r2SCAN+rVV10 run on F-terminated m-HfO2(-111) (18.3 F nm⁻²), O atom (bonded to C) of intact adsorbed CoCp(CO)2, adsorption density 0.76 nm⁻² (remark: the surface is metastable, as it has a lower form; a bond of the surface opens) finished: d(O–C) = 1.14 Å, height h above the top non-H atom of the adsorbate-free slab = 2.9 Å
r2SCAN+rVV10 run on hydroxylated α-cristobalite SiO2(101) (single silanols, 4.9 OH/nm²), O atom (in C12H29O4Zr; bonded to C and Zr; one of 3 alike) of reacted Zr(OiPr)4 (turned into C12H29O4Zr (with H from the slab, on O)), adsorption density 0.61 nm⁻² (remark: other products may be lower) finished: d(O–C) = 1.40 Å, d(O–Zr) = 1.95 Å, height h above the top non-H atom of the adsorbate-free slab = 3.1 Å